DFT results

## SnS with 30% SnSe, doped with 10^18.4 cm⁻³ Na, grown at 300 °C with anion share 1
HSE (33% exact exchange) defect energies in mass action results
remark: in holes, at the solubility limit
log10 of the maximum achievable doping in cm⁻³: 18.94

## hexagonal Ni4As5 (P-6m2)
r2SCAN meta-GGA results
E_f: -0.24 eV atom⁻¹